According to derived from r2SCAN, and from the RPA on the lowest face (on RPBE's orbitals, with r2SCAN's relaxation), Sr$_2$TeF$_2$ (I4/mmm) has a Griffith toughness by the RPA of 0.27 MPa √m.
According to r2SCAN+rVV10, CaMgAsI (P3m1) has a formation energy of -1.33 eV/atom.
According to DFT (r2SCAN), BiInTe$_2$ (Fd$\bar{3}$m) has a volume of 33.6 Å³/atom.
According to DFT (r2SCAN), Fe$_9$Al$_2$B$_9$ (Cmcm) has a magnetic moment of 0.78 μB/atom.
At the hybrid DFT (HSE06) level, Sr3CoNbO7 (Aea2) shows a calculated least direct gap of 2.55 eV, a density of 5.42 g/cm³ and an energy above competing phases of 23 meV/atom.
At the derived from HSE06, and from the study of a defect (r2SCAN, against HSE06's band edges) level, $\mathrm{H_{i}}$ in Ca$_2$Sc$_2$O$_5$ (Pnma) shows a formation energy of H⁺ at hydrogen's donor level of 1.54 eV.
At the DFT (r2SCAN) level, neutral $\mathrm{Va_{Zn}}$ in HfPd$_2$Zn (Fm$\bar{3}$m) shows a change of the net moment by a vacancy of 0.00 μB.
At the DFT (r2SCAN) level, the (101) surface plane of Al$_5$Ge (Cmmm) shows a work function of 4.18 eV.
At the hybrid DFT (HSE06) level, SrBi2O6 (P-31m) shows a calculated least direct gap of 2.91 eV and a calculated band gap with spin-orbit coupling of 2.81 eV. Experiment gives SrBi2O6 (P-31m) an optical gap of 2.0 eV (diffuse reflectance).
According to DFT (r2SCAN), CsTh$_6$Ga$_2$Al$_5$Ge$_2$Si$_9$ (P$\bar{6}$m2) has a volume of 22.4 Å³/atom.
At the DFT (r2SCAN) level, Ca$_3$BiBO$_3$ (P6$_3$/mmc) (elements: metals) (remark: another defect is cheaper) shows an energy of the cheapest swap of two unlike atoms of 5.29 eV.
According to DFT (r2SCAN), Ti$_4$Os$_5$Ge (C2/m) has a shear modulus of 148 GPa and a Young's modulus of 375 GPa.